DFT results

1. C3H8ON2 in P21212: r²SCAN+rVV10 shortest H–N bond length 1.02 Å, shortest C–H bond length 1.09 Å, shortest C–O bond length 1.25 Å
2. LaIrSbO in P4/nmm: DFT (r2SCAN) shortest La–O bond length 2.41 Å, shortest Ir–Sb bond length 2.60 Å
3. Ba2SrZn2 in P4/mbm: DFT (r2SCAN) shortest Ba–Zn bond length 3.50 Å, shortest Sr–Zn bond length 3.63 Å
4. K2FeSnCl6 in P-1: r²SCAN+U+rVV10 shortest Fe–Cl bond length 2.43 Å, shortest Sn–Cl bond length 2.79 Å, shortest K–Cl bond length 3.14 Å